{"compound": "TiS2", "space_group": "P-3m1", "system": "two-dimensional structure, 4L", "method": "vdW-DF2", "remark": "doubtful: the average over energy may be far from the value at the Fermi level itself, and can even change the other way", "density of electronic states g(E) within roughly 0.2 eV on either side of the Fermi level [states/eV per atom]": 0.136}
{"compound": "MnP-type WP", "method": "r2SCAN", "density of electronic states g(E) within roughly 0.2 eV on either side of the Fermi level [states/eV per atom]": 0.365}
{"compound": "Nb2Cr2CN", "space_group": "P4mm", "system": "(110) surface, 4.3 Å film", "method": "PBEsol", "remark": "doubtful", "density of electronic states g(E) within roughly 0.2 eV on either side of the Fermi level [states/eV per atom]": 0.582}
{"compound": "FeCo", "system": "thin (001)-oriented layer, slab thickness ca. 8 Å, Miller indices {110} in the underlying cubic lattice, Ru substitution at the outermost Fe positions", "method": "LDA", "density of electronic states g(E) within roughly 0.2 eV on either side of the Fermi level [states/eV per atom]": 1.760, "spin polarization near the Fermi level [%]": -33.23, "maximum spin magnetic moment on a single atom [μ_B]": 1.596}
{"compound": "AgCeSb2", "space_group": "P4/nmm", "system": "(100) facet, thickness t = 8.7 Å", "method": "r2SCAN", "remark": "doubtful", "density of electronic states g(E) within roughly 0.2 eV on either side of the Fermi level [states/eV per atom]": 0.962, "spin polarization near the Fermi level [%]": 51.74}
{"compound": "Nb2NiS5", "space_group": "Cmcm", "system": "two-dimensional structure, 1-layer", "method": "PBE+D3(BJ)", "density of electronic states g(E) within roughly 0.2 eV on either side of the Fermi level [states/eV per atom]": 0.227}
{"compound": "AgAl", "space_group": "I41/amd", "method": "RPBE", "density of electronic states g(E) within roughly 0.2 eV on either side of the Fermi level [states/eV per atom]": 0.352, "mean magnitude of the group velocity on the Fermi surface [10⁵ m/s]": 10.35}
{"compound": "Zn2NbZr", "space_group": "Amm2", "system": "(010) facet, thickness t = 6.3 Å", "method": "PBE", "density of electronic states g(E) within roughly 0.2 eV on either side of the Fermi level [states/eV per atom]": 1.084}
{"compound": "CuTi", "space_group": "P-6m2", "method": "PBEsol", "density of electronic states g(E) within roughly 0.2 eV on either side of the Fermi level [states/eV per atom]": 1.081, "mean magnitude of the group velocity on the Fermi surface [10⁵ m/s]": 2.910}
{"compound": "δ-WN", "system": "(11-20) facet, thickness t = 8.6 Å", "method": "PBE", "density of electronic states g(E) within roughly 0.2 eV on either side of the Fermi level [states/eV per atom]": 0.520}
{"compound": "ordered TiSi0.5Ge0.5", "space_group": "P-6m2", "system": "(010) facet, thickness t = 7.0 Å", "method": "PBEsol", "density of electronic states g(E) within roughly 0.2 eV on either side of the Fermi level [states/eV per atom]": 1.075}
{"compound": "AlCd", "space_group": "R-3m", "system": "(10-10) facet, thickness t = 6.0 Å", "method": "PBEsol+D3(BJ)", "remark": "doubtful", "density of electronic states g(E) within roughly 0.2 eV on either side of the Fermi level [states/eV per atom]": 0.500}